First-principles data

surface reaction TiCl(ads) → Ti(ads) + Cl(ads) on Al-terminated Al3Ti(110) by RPBE//rev-vdW-DF2 (remark: this method puts whole depositions too far uphill) => ΔrE for separately adsorbed species 1.07 eV
C2H2(a) → CHC(a) + H(a) on CoSi(100)-Co/Si by optB88-vdW//rev-vdW-DF2 (remark: not checked against measurements) => ΔrE for separately adsorbed species 0.53 eV
the reaction RhI* → Rh* + I* on Al/Rh-terminated RhAl(110) by rev-vdW-DF2 (remark: this method puts whole depositions too far uphill) => ΔrE for separately adsorbed species 0.12 eV
reaction CNH2* → NH2* + C* on Si-terminated ZrSi2(021) (axes c < a < b) by RPBE//rev-vdW-DF2 (remark: not checked against measurements) => ΔrE for separately adsorbed species -1.64 eV
amorphous Al2O3 surface bearing 7.2 OH groups per nm², reaction [C6H5S]* + MoCl5 → Cl* + [C6H5S]MoCl4 at a full inhibitor layer of benzenethiol (bound by PhSH + OH* → C6H5S* + H2O; 2.7 per nm²), A = 1.11 nm² per cell by rev-vdW-DF2//r2SCAN+rVV10 (remark: not checked against measurements; one patch of a glass that a learned potential made; the slab has a lower form) => reaction energy including product desorption, relative to the separated reactants -0.67 eV
CH3O* ⟶ HCHO* + H* at the Al-terminated (110) facet of γ-phase TiAl by rev-vdW-DF2 (remark: not checked against measurements) => ΔrE for separately adsorbed species -0.17 eV
OH* dissociation to H* and O* on the Ru(0001) surface by RPBE//rev-vdW-DF2 (remark: not checked against measurements) => ΔrE for separately adsorbed species -0.67 eV
HfSiO4 glass, reaction Hf-O + H2 → Hf-H + H-O of one molecule with one Hf-O bond, at one representative 2.07 Å Hf–O bond, attacked Hf coordinated by 6 O, leaving O by 1 Si and 2 Hf at 100° and 141° to that bond by r2SCAN+rVV10 (remark: this method missed its lab check on reaction energies; a learned potential made the glass; other bonds change too; the search is unsure in glasses with a metal; the attacked bond doesn't fully break) => product-state energy with the free molecule plus empty glass as the zero of energy (negative = more stable) 1.38 eV
NH3* + Cl* → NH2* + HCl* on CoSi2(110) (Co/Si termination) by rev-vdW-DF2 (remark: not checked against measurements) => ΔrE for separately adsorbed species 0.82 eV
hydrogenated a-SiCN containing 39 atom % H (Si36N22C28H54 supercell), reaction Si-N + NH3 → Si-NH2 + H-N of one molecule with one Si-N bond, single reaction site chosen for low E_product, 1.79 Å bond, first shell of attacked Si: 4 N, of leaving N: 3 Si, θ at N = 112° and 127° relative to the bond by r2SCAN+rVV10 (remark: this method missed its lab check on reaction energies; the glass is a bond-switching model) => product-state energy with the free molecule plus empty glass as the zero of energy (negative = more stable) -1.19 eV
the reaction MoOBr3* → MoBr3* + O* on Si-terminated Mo3Si(110) by optB88-vdW//rev-vdW-DF2 (remark: this method puts whole depositions too far uphill) => ΔrE for separately adsorbed species -0.12 eV
surface reaction SiCl2I* → SiClI* + Cl* on the Ni-terminated δ-Ni2Si(100) surface (axes b < a < c) by r2SCAN+rVV10//rev-vdW-DF2 (remark: not checked against measurements; a bond is so stretched that an adsorbate may be little more than its pieces; an adsorbate has partly split) => ΔrE for separately adsorbed species -0.37 eV
H abstraction from adsorbed cyclo[CH2CH2CH2CHCH] giving adsorbed cyclo[CH2CH2CHCHCH] and adsorbed H on Ru/Si-terminated CsCl-type RuSi(110) by rev-vdW-DF2 (remark: not checked against measurements) => ΔrE for separately adsorbed species 0.40 eV
CH3OH_ads → CH2OH_ads + H_ads on aluminum-terminated RuAl(100) by RPBE//rev-vdW-DF2 (remark: not checked against measurements) => ΔrE for separately adsorbed species -0.03 eV
the reaction Ti(NH3)I4* → Ti(NH3)I3* + I* on N/Ti-terminated TiN(100) by RPBE//rev-vdW-DF2 (remark: this method puts whole depositions too far uphill) => ΔrE for separately adsorbed species 0.10 eV
Si(001) 2×1 surface with the first layer replaced by Ge, without co-adsorbates, reaction SnH2* → Sn* + H2(g) (elimination from an adsorbed fragment; the group's H leaves with one of its own H atoms) bridging the two atoms of one dimer (Ge and Ge), A = 2.36 nm² per surface cell by HSE06-D3(BJ)//r2SCAN+rVV10 (remark: not checked against measurements; the surface rearranged as it relaxed) => reaction energy ΔEr to the isolated products 0.17 eV, reaction energy with products still adsorbed 0.05 eV, desorption energy of the gas-phase product 0.12 eV